formula & method & E − E_start [eV] \\
\hline
Si: the Si(001) surface with 1 O, 1 Si and 1 H added, structure 2b08fc & PBEsol & -1.52 \\
HfO2: monoclinic HfO2 with 1 Ti added, and 1 Hf and 1 O removed, structure 601279 & PBEsol & -0.17 \\